DFT results

1. PaPuV2O8 (No. 1): r2SCAN+U electrons per atom (filled shells, Pa 6d) 1.5, band centre from the valence band top (filled shells, Pa 6d) -5.33 eV, electrons per atom (filled shells, Pa 5f) 1.4, band centre from the valence band top (filled shells, Pa 5f) -3.77 eV, electrons per atom (filled shells, Pu 6d) 1.3, band centre from the valence band top (filled shells, Pu 6d) -5.10 eV
2. Pd3Au2Bi (No. 164): r²SCAN electrons per atom (filled shells, Bi 6p) 3.1, band centre from the Fermi level (filled shells, Bi 6p) -4.19 eV
3. CsGaSnS4 (No. 11): r2SCAN+rVV10 electrons per atom (filled shells, Cs 5p) 6.0, band centre from the valence band top (filled shells, Cs 5p) -7.92 eV, electrons per atom (filled shells, Ga 4s) 0.9, band centre from the valence band top (filled shells, Ga 4s) -7.42 eV, electrons per atom (filled shells, Ga 4p) 1.7, electrons per atom (filled shells, Sn 5s) 1.1
4. Cu2TiS3 (Cc): r²SCAN electrons per atom (filled shells, Cu 3d) 9.7, band centre from the valence band top (filled shells, Cu 3d) -2.06 eV, electrons per atom (filled shells, Ti 3d) 2.6, band centre from the valence band top (filled shells, Ti 3d) -2.82 eV, electrons per atom (filled shells, S 3p) 4.8, band centre from the valence band top (filled shells, S 3p) -3.92 eV
5. YSc2Zn2 (P4/mbm): r²SCAN electrons per atom (filled shells, Y 4d) 2.4, band centre from the Fermi level (filled shells, Y 4d) -1.18 eV, electrons per atom (filled shells, Sc 3d) 2.0, band centre from the Fermi level (filled shells, Sc 3d) -1.16 eV, electrons per atom (filled shells, Zn 3d) 9.9, band centre from the Fermi level (filled shells, Zn 3d) -7.16 eV
6. NbIrCuIn (F-43m): r²SCAN electrons per atom (filled shells, Nb 4d) 4.3, band centre from the valence band top (filled shells, Nb 4d) -2.68 eV, electrons per atom (filled shells, Ir 5d) 8.0, band centre from the valence band top (filled shells, Ir 5d) -3.07 eV, electrons per atom (filled shells, Cu 3d) 9.7, band centre from the valence band top (filled shells, Cu 3d) -3.01 eV
7. Ta2VO6 (No. 136): r2SCAN+U electrons per atom (filled shells, Ta 5d) 2.3, band centre from the valence band top (filled shells, Ta 5d) -6.60 eV, electrons per atom (filled shells, V 3d) 3.4, band centre from the valence band top (filled shells, V 3d) -1.20 eV, electrons per atom (filled shells, O 2p) 4.9, band centre from the valence band top (filled shells, O 2p) -5.32 eV
8. Na2TlYF8 (Pmmm): r²SCAN electrons per atom (filled shells, F 2p) 5.6, band centre from the valence band top (filled shells, F 2p) -1.47 eV
9. lanthanum calcium borate (No. 5): r²SCAN electrons per atom (filled shells, La 5d) 1.1, band centre from the valence band top (filled shells, La 5d) -2.70 eV, electrons per atom (filled shells, La 4f) 0.2, band centre from the valence band top (filled shells, La 4f) -1.75 eV, electrons per atom (filled shells, B 2p) 1.1, band centre from the valence band top (filled shells, B 2p) -5.16 eV
10. Sr2YReO6 (No. 14): r²SCAN electrons per atom (filled shells, Y 4d) 1.3, band centre from the valence band top (filled shells, Y 4d) -4.75 eV, electrons per atom (filled shells, Re 5d) 4.3, band centre from the valence band top (filled shells, Re 5d) -4.88 eV, electrons per atom (filled shells, O 2p) 5.0, band centre from the valence band top (filled shells, O 2p) -4.31 eV
11. VCoRh (No. 8): r²SCAN electrons per atom (filled shells, V 3d) 3.8, band centre from the Fermi level (filled shells, V 3d) -2.44 eV, electrons per atom (filled shells, Co 3d) 7.7, band centre from the Fermi level (filled shells, Co 3d) -2.57 eV, electrons per atom (filled shells, Rh 4d) 8.3, band centre from the Fermi level (filled shells, Rh 4d) -3.43 eV
12. Sr3Fe2Ge3O12 (No. 230): r2SCAN+U electrons per atom (filled shells, Fe 3d) 5.6, band centre from the valence band top (filled shells, Fe 3d) -5.46 eV, electrons per atom (filled shells, Ge 4s) 0.5, band centre from the valence band top (filled shells, Ge 4s) -6.87 eV, electrons per atom (filled shells, Ge 4p) 1.0, band centre from the valence band top (filled shells, Ge 4p) -3.67 eV
13. Sc11Mg9Pd4 (No. 65): r²SCAN electrons per atom (filled shells, Sc 3d) 2.0, band centre from the Fermi level (filled shells, Sc 3d) -1.27 eV, electrons per atom (filled shells, Pd 4d) 9.3, band centre from the Fermi level (filled shells, Pd 4d) -3.74 eV
14. Ga2TeSe2 (No. 109): r2SCAN+rVV10 electrons per atom (filled shells, Ga 4s) 1.1, band centre from the valence band top (filled shells, Ga 4s) -6.80 eV, electrons per atom (filled shells, Ga 4p) 1.8, electrons per atom (filled shells, Te 5s) 1.7, band centre from the valence band top (filled shells, Te 5s) -10.21 eV, electrons per atom (filled shells, Te 5p) 4.3
15. AlTa4Te8 (F-43m): r2SCAN+rVV10 electrons per atom (filled shells, Al 3p) 1.8, electrons per atom (filled shells, Ta 5d) 4.0, band centre from the Fermi level (filled shells, Ta 5d) -2.63 eV, electrons per atom (filled shells, Te 5s) 1.7, band centre from the Fermi level (filled shells, Te 5s) -11.89 eV, electrons per atom (filled shells, Te 5p) 4.3
16. C4H6DyFO6 (No. 12): r2SCAN+rVV10 electrons per atom (filled shells, O 2p) 4.7, band centre from the valence band top (filled shells, O 2p) -2.94 eV, electrons per atom (filled shells, F 2p) 5.6, band centre from the valence band top (filled shells, F 2p) -2.65 eV
17. LiCoRuF6 (P-31c): r2SCAN+U electrons per atom (filled shells, Co 3d) 7.1, band centre from the valence band top (filled shells, Co 3d) -3.49 eV, electrons per atom (filled shells, Ru 4d) 6.0, band centre from the valence band top (filled shells, Ru 4d) -2.19 eV, electrons per atom (filled shells, F 2p) 5.7, band centre from the valence band top (filled shells, F 2p) -5.48 eV
18. Y4NiSe2S (No. 10): r²SCAN electrons per atom (filled shells, S 3p) 4.7, band centre from the Fermi level (filled shells, S 3p) -5.09 eV
19. CeIrH4 (No. 15): r²SCAN electrons per atom (filled shells, Ce 5d) 1.7, band centre from the valence band top (filled shells, Ce 5d) -4.13 eV, electrons per atom (filled shells, Ce 4f) 1.2, band centre from the valence band top (filled shells, Ce 4f) -0.32 eV, electrons per atom (filled shells, Ir 5d) 8.1, band centre from the valence band top (filled shells, Ir 5d) -2.81 eV
20. Li4Fe3Cr3Nb2O16 (No. 8): r2SCAN+U electrons per atom (filled shells, O 2p) 5.1, band centre from the valence band top (filled shells, O 2p) -3.62 eV
21. La3RhZn (No. 69): r²SCAN electrons per atom (filled shells, La 5d) 2.4, band centre from the Fermi level (filled shells, La 5d) -1.69 eV, electrons per atom (filled shells, La 4f) 0.2, band centre from the Fermi level (filled shells, La 4f) -1.51 eV, electrons per atom (filled shells, Rh 4d) 8.3, band centre from the Fermi level (filled shells, Rh 4d) -2.62 eV
22. Cs2Ag2Ni(SCN)6·2H2O (No. 14): r2SCAN+rVV10 electrons per atom (filled shells, H 1s) 0.4, band centre from the valence band top (filled shells, H 1s) -8.24 eV, electrons per atom (filled shells, S 3p) 4.3, band centre from the valence band top (filled shells, S 3p) -2.88 eV
23. ThPt3Si (I4mm): r²SCAN electrons per atom (filled shells, Si 3p) 2.7, band centre from the Fermi level (filled shells, Si 3p) -4.76 eV
24. RaSrZrSnO6 (F-43m): r²SCAN electrons per atom (filled shells, O 2p) 5.1, band centre from the valence band top (filled shells, O 2p) -1.70 eV